With r²SCAN+rVV10, we obtain for MnHgCl4 (space group R-3m, no. 166) a mass density of 4.58 g/cm³, an energy relative to competing phases of 24 meV atom⁻¹ and a cohesive energy of the solid of 2.81 eV per atom.

With DFT-r2SCAN, we obtain for Mn4Fe3Al (space group P4/mmm) an enthalpy of formation of -0.01 eV per atom.

Calculations on MoSc (space group Pm-3m, no. 221) with DFT-r2SCAN yield a cell volume per atom of 18.8 Å³ per atom.

Calculations on ZnAlAsSe (space group Pmn21) with DFT-r2SCAN yield a net spin moment of 0.00 Bohr magnetons per atom.

With r²SCAN+rVV10, we obtain for PtGd(2 1 0) (space group Pnma, no. 62) a surface energy σ of 1.30 J m-2.

With r²SCAN+rVV10, we obtain for cubic barium metatitanate (spin-unpolarized) a theoretical band gap of 2.19 eV. Experimentally, BaTiO3 (Pm-3m) has a band gap of 3.41 eV (thermal gap from high-temperature equilibrium conductivity (above 600 C), conductivity minimum vs PO2).

Calculations on Nb6V7 (space group R-3m) with DFT-r2SCAN yield a B0 of 190 GPa.

Calculations on TiCoAs2O6 (space group C2/c, no. 15) with r²SCAN+U yield a net spin moment of 0.00 Bohr magnetons per atom.

Calculations on interstitial Na in Ca2Ta2O7 (space group Fd-3m) with the study of a defect (r²SCAN, against HSE06's band edges, with one trapped carrier's self-interaction removed) yield a defect formation enthalpy at mid-gap EF under the growth conditions most favourable to the defect of 1.03 eV and an interstitial E_f at EF = Eg/2 (elemental chemical potential) of 0.16 eV.

With r²SCANh, we obtain for Zn8SbO14B2H3 (space group C2, no. 5) a cell volume per atom of 12.6 Å³ per atom.

With r²SCAN+rVV10, we obtain for cadmium metatantalate (space group Pbcn, no. 60) a net spin moment of 0.00 Bohr magnetons per atom.

With r²SCAN+rVV10, we obtain for ZrGeTe (space group P4/nmm, no. 129) a B0 of 51 GPa.

With r²SCAN+rVV10, we obtain for Mo3SrTe3(11-20) (space group P63/m, no. 176) a WF of 3.62 eV.

With r²SCAN+rVV10, we obtain for Cs2Ba2C3O9 (space group I213, no. 199) a single-particle level of the hole polaron measured from the VBM of 1.87 eV and an EST(h⁺) of 0.825 eV.

Calculations on Pd2ErGe (space group Pnma, no. 62) with DFT-r2SCAN (remark: 4f moments left out) yield a net spin moment of 0.00 Bohr magnetons per atom.

Calculations on Cr3V13 (space group Amm2, no. 38) with DFT-r2SCAN (remark: 45% if the elements aren't told apart) yield a percentage of total facet area from the dominant form in the equilibrium morphology of 29 %.